Computed values

* bare Cu(111) slab, reaction Ru(EtCp)2 → C14H17Ru* + H* (by C-H scission; Ru(EtCp)2 = bis(ethylcyclopentadienyl)ruthenium) at a full inhibitor layer of iodoethane (bound by EtI → C2H5* + I*; 2.7 per nm²), less one molecule per cell,, 1.48 nm² supercell, gas pressure 10 Pa: transition-state theory on rev-vdW-DF2//r²SCAN+rVV10 (remark: not checked against measurements; an unconfirmed saddle; with estimated vibrations) Arrhenius activation energy at 250 °C, relative to the adsorbed state 0.91 eV, log k (base 10, k in s⁻¹) for the surface reaction from the adsorbed state at 250 °C 5.1, log10 of the reverse rate constant in s⁻¹ at 250 °C 6.4, log10 of the reaction probability per surface collision at 250 °C -5.3
* Co_5 cluster adsorbed on Rh(111), unreacted on the surface: PBEsol (remark: the same calculation in r2SCAN+rVV10 missed its lab check) energy of the heaped or upright form less the flat-lying form 0.85 eV
* cubic TaC (Fm-3m), vacancy-assisted Co migration, occupying the C lattice site, associated with a missing C atom: RPBE on r²SCAN geometries (remark: the same calculation in r2SCAN missed its lab check) activation energy of diffusion at a fixed vacancy concentration 2.27 eV
* orthorhombic NiSi (Pnma), W_Ni defect, chemical-potential range limited by precipitation of the pure elements or by vacancies forming spontaneously, without other compounds as competing phases: PBEsol on r²SCAN geometries (remark: not checked against measurements) solution energy of W under Ni-rich conditions, relative to bulk W 2.14 eV, solution energy of W under Si-rich conditions, relative to bulk W 0.96 eV
* an isolated pair of neutral Ca and Rb atoms, lowest electronic state found, positive if the Rb end is positive: scalar-relativistic r²SCAN dipole moment at a separation of 1.2 Å -0.41 D, dipole moment at a separation of 1.3 Å -0.33 D, dipole moment at a separation of 1.4 Å -0.09 D, dipole moment at a separation of 1.5 Å 0.19 D, dipole moment at a separation of 1.6 Å 0.99 D, dipole moment at a separation of 1.8 Å 1.65 D
* gaseous TaCl3(NH2), name: amidotrichlorotantalum: binary-encounter-Bethe (BEB) theory on Hartree-Fock orbitals with an ωB97M-V threshold (remark: not checked against measurements; Hartree-Fock's electronic state may differ from DFT's) total electron-impact ionization cross section at 50 eV 14.9 Å², total electron-impact ionization cross section at 70 eV 15.7 Å², total electron-impact ionization cross section at 100 eV 15.2 Å², total electron-impact ionization cross section at 200 eV 12.0 Å², total electron-impact ionization cross section at 500 eV 6.96 Å², total electron-impact ionization cross section at 1000 eV 4.21 Å²
* Ru(0001) (clean surface), I atom (bonded to 3 Ru of the surface) of reacted EtI (split into C2H5 (on Ru) and I (on Ru)), areal coverage of 0.99 per square nanometer: RPBE ΔSCF on r²SCAN+rVV10 geometries (remark: its lab check passed, but had no case like this; other products may be lower) I 3d5/2 XPS peak position on a Fermi-referenced binding-energy scale calibrated with one measured line 620.03 eV
* otherwise H-terminated Ge(110), band of the Ge-H stretch of GeH bonded to three Ge (one mode per cell) at the reacting site before the step SiH4(g) → SiH3* + H* (at two bonded surface atoms (bare Ge and bare Ge)), slab model with a cell area of 1.4 nm²: r²SCAN+rVV10 (remark: not checked against measurements; this method's intensities are noisy on Si and Ge, and weak ones by twofold or more) surface-normal component of the infrared intensity per cell 12 km/mol
* SiI3OH* → SiI3* + OH* on Si-terminated Mo3Si(110): rev-vdW-DF2 (remark: DFT didn't follow the whole path) O-Si bond length in the transition state (breaking bond) 1.84 Å, absolute value of the transition-state imaginary frequency, frozen slab 88 1/cm, net QTAIM charge on the adsorbate in the transition state -1.00 e, ZPE correction to the forward barrier -0.03 eV
* gas-phase reaction RhCl(cod) → RhCl + cod, cod: 1,5-cyclooctadiene: a collision-limit estimate on ωB97M-V//PBE0-D3(BJ) (remark: not checked against measurements; unsure, as CCSD(T) disagrees; spin-orbit coupling is treated only roughly) upper limit of log10 k∞ (k∞ in s⁻¹) at 200 °C -13.6, upper limit of log10 k∞ (k∞ in s⁻¹) at 300 °C -7.9, upper limit of log10 k∞ (k∞ in s⁻¹) at 400 °C -3.8
* Cl substituting for Mo at the (114)[1-10] symmetric tilt grain boundary in C11b MoSi2, one solute atom per 0.81 nm²: RPBE (remark: not checked against measurements; the fracture surfaces are metastable) Rice-Wang embrittlement energy per solute atom, signed negative for embrittlers and positive for cohesion enhancers, solute at its lowest-energy site on either fracture surface -5.90 eV
* gas-phase reaction Hacac → CH3CCC(CH3)O + H2O, Hacac: acetylacetone (enol): rev-vdW-DF2//PBE0-D3(BJ) (remark: not checked against measurements) molar enthalpy of reaction at 298 K 197.4 kJ mol⁻¹
* the gas-phase dissociative electron attachment e⁻ + Si(O)MeF → SiOF + CH3⁻: B2GP-PLYP-D3(BJ)//ωB97X-D3(BJ) (remark: not checked against measurements) 0 K thermochemical threshold energy 3.75 eV
* aqueous Al-N scission with Cl⁻ as the etching species (Al(OH)2(H2O)-NHAl(OH)2(H2O) cluster for AlN), pathway with the entering group first bound to the metal, at 1 M etchant with 3 more explicit waters: ωB97M-V/SMD//B3LYP-D4 (remark: this method missed its lab check; the metal has fewer neighbors than in many solids, so may react far more easily than its film; the metal may hold too few waters; ωB97M-V's barriers on metals are below measured ones; forms with a further bridge, which can be much lower, were left out) maximum Gibbs energy rise from the reactants or any minimum to a later transition state at 25 °C 53.3 kJ mol⁻¹, log10(k_Eyring/s⁻¹) per bond at 25 °C with 1 mol/L etchant 3.5
* gaseous HCHO: ωB97X-D3(BJ) total dipole moment 2.44 D
* gas-phase reaction Mo(CO)5 + B(OH)(OSiH3)2 → MoH(OB(OSiH3)2)(CO)5, second reactant: a molecular model of boron's hydroxyl; surface modeled: silica: transition-state theory with Eckart tunneling on ωB97M-V//ωB97X-D3(BJ) (remark: not checked against measurements) base-10 logarithm of the limiting high-pressure rate constant k∞ in cm³ molecule⁻¹ s⁻¹ at 100 °C -25.7, base-10 logarithm of the limiting high-pressure rate constant k∞ in cm³ molecule⁻¹ s⁻¹ at 200 °C -23.6, base-10 logarithm of the limiting high-pressure rate constant k∞ in cm³ molecule⁻¹ s⁻¹ at 300 °C -22.1, base-10 logarithm of the limiting high-pressure rate constant k∞ in cm³ molecule⁻¹ s⁻¹ at 400 °C -21.1
* cubic Al2Nb3C (P4132), crystal structure from r2SCAN: LAK + Boltzmann transport with a constant relaxation time (remark: the same calculation in r2SCAN missed its lab check on Hall coefficients for a constant mean free path) weak-field ordinary Hall coefficient at 295 K -6.00 ×10⁻¹⁰ m³/C
* SnO2 (P42/mnm) with W on 6.25% of the Sn sites (1.7×10²¹ cm⁻³), periodic array of neutral dopants, at the undoped r2SCAN lattice, no spin-orbit coupling: HSE06 on r²SCAN geometries (remark: not checked against measurements; dopant states pin the Fermi level, so the carrier count is an estimate) impurity potential seen by electrons 1.90 eV from EC at a crystal momentum transfer of 0.82 Å⁻¹ (rms matrix element × V_cell) 56 eV Å³
* gas-phase dissociation GeMeI → GeMe + I: CCSD(T)//ωB97X-D3(BJ) (remark: not checked against measurements) bond strength (BDE, 0 K) 2.83 eV
* EtOH adsorbed on bare α-quartz SiO2(0001), closed by siloxane bridges, non-dissociative adsorption, θ = 0.70 nm⁻²: r²SCAN+rVV10 surface preparation energy (distortion to the adsorption geometry) 0.01 eV, adsorbate preparation energy 0.00 eV, adsorbate-surface interaction energy E_int at the adsorbed geometry -0.32 eV, nonlocal dispersion contribution to the adsorption energy -0.16 eV
* CH3CHCH2* → CH2CHCH2* + H* on the Si-terminated CoSi2(111) surface: rev-vdW-DF2 C-H bond length in the transition state (breaking bond) 1.45 Å, absolute value of the transition-state imaginary frequency, frozen slab 1012 1/cm, net QTAIM charge on the adsorbate in the transition state -0.42 e, ZPE correction to the forward barrier -0.16 eV
* amorphous indium zinc oxide with an atomic In:Zn ratio of 1:2, In atom (bonded to 6 O; 2.66 Å from the defect) at interstitial H (charge +1; as a hydroxyl; nearest metals Zn at 2.5 Å, In at 2.5 Å, In at 2.7 Å, In at 2.7 Å and In at 2.8 Å): r²SCAN (remark: such values missed their lab check, which had only other elements; a learned potential made the glass) nuclear quadrupole interaction constant C_Q(¹¹⁵In) -115 MHz, quadrupolar asymmetry parameter ηQ 0.61
* BN (F-43m), O on N's site, charge 0, spin 1/2, about Td symmetry, nucleus: N with 4 B at 1.56 Å, 2.92 Å from the atom with the most spin, mean of 24 alike: HSE06 (remark: this charge is never the stable one; may not be the lowest state of this charge; not fully relaxed; the cell is far too small for this state) principal component of A(¹⁴N) with the smallest absolute value 1.54 MHz, principal component of A(¹⁴N) with the second-largest magnitude 1.65 MHz, A(¹⁴N) principal value (largest in magnitude) 1.66 MHz, part of the ¹⁴N hyperfine constant a_iso due to core-electron spin polarization 0.14 MHz
* fluorine in-diffusion at Al(111), F areal density 2.0 nm⁻², initial state: most stable surface site, final state: most stable subsurface site no deeper than 2.15 Å: rev-vdW-DF2 (remark: not checked against measurements; has an imaginary mode, so a lower structure may lie near) overall ΔE‡ (no ZPE correction) 1.74 eV, ZPE correction to the activation energy -0.02 eV, attempt frequency ν0 (T = 300 °C) 9.2e+11 s⁻¹